[RPBE ΔSCF on r2SCAN+rVV10 geometries] clean Co(0001) surface, surface Co atom (bonded to 9 Co, and to N of the adsorbate; 0.1 Å above the adsorbate-free surface's top heavy atom; one of 3 alike) beside the adsorbed product of the step Ti(NMe2)4 → Ti(NMe2)3* + NMe2*, coverage 1.19 per nm² (remark: its lab check passed, but had no case like this; its calibration, in a metal, may not carry over; the product may have lower forms; about the mean of a spin-split line): binding energy of the Co 2p3/2 photoemission line (zero at the Fermi level, calibrated using one measured line) = 778.20 eV